First-principles data

When tetragonal PbIBr [#87] is calculated with r2SCAN+rVV10, the volumetric mass density is 5.17 g cm⁻³, the signed distance to the hull of all other phases (positive above) is 53 meV per atom and the cohesive energy (E_coh) is 2.86 eV per atom. When hexagonal LaIrIn [#189] is calculated with DFT-PBE, the formation energy is -0.7 eV per atom.